amorphous InGaO_x (In/Ga = 1/1), 36 In atoms, defect-free, quenched sample 5
functional: HSE06 on r2SCAN geometries
remark: such values missed their lab check, which had only other elements; a learned potential made the glass
mean size of the quadrupole coupling C_Q of ¹¹⁵In (over all): 203 MHz
mean size of the quadrupole coupling C_Q of ¹¹⁵In (over the 20 bonded to 5 O): 203 MHz
mean size of the quadrupole coupling C_Q of ¹¹⁵In (over the 15 bonded to 6 O): 201 MHz